Calculated properties

Q: What does MACE-MPA-0 (machine-learned potential) give for AuCuHg2Si2 (space group F222)?
A: The ΔEf is 0.3 eV atom⁻¹.

Task: estimate the revPBE result for ordered Hf0.5Zr0.5O2 (space group P-4m2).
Answer: ΔEf -3.2 eV atom⁻¹

Q: What does DFT-PBE give for LiAgBrI (space group R3m)?
A: The ΔEf is -0.9 eV atom⁻¹.

Q: What does SevenNet-0 (machine-learned potential) give for full-Heusler MnFe2Si?
A: The ΔEf is -0.4 eV atom⁻¹.

Task: estimate the MACE-MPA-0 (machine-learned potential) result for Zr3SiGe2O12 (space group P2).
Answer: ΔEf -2.7 eV atom⁻¹

Task: estimate the rev-vdW-DF2 result for ScAsSe2Te2 (space group P-6m2).
Answer: ΔEf -0.5 eV atom⁻¹

Q: What does DFT (LDA) give for ordered W0.5Mo0.5Te2 (space group P-6m2)?
A: The ΔEf is -0.2 eV atom⁻¹.

In experiments on NbO2 (P42/mnm), the formation enthalpy is -797 kJ/mol (rutile type).
Task: estimate the DFT-PBE result for rutile NbO2 (space group P42/mnm) (remark: doubtful: it includes the strain energy of another functional's geometry).
Answer: ΔEf -2.5 eV atom⁻¹

Task: estimate the PBE+D3(BJ) result for PbHgSe2 (space group P-6m2).
Answer: ΔEf -0.1 eV atom⁻¹

Task: estimate the WC result for VFeSb (space group F-43m).
Answer: ΔEf -0.2 eV atom⁻¹

Q: What does DFT-PBEsol give for ScGaAl2N4 (space group P3m1)?
A: The ΔEf is -1.3 eV atom⁻¹.

Task: estimate the r2SCAN+D3(BJ) result for Mg4PbP2As2 (space group P4/mmm) (remark: doubtful: it includes the strain energy of another functional's geometry).
Answer: ΔEf -0.3 eV atom⁻¹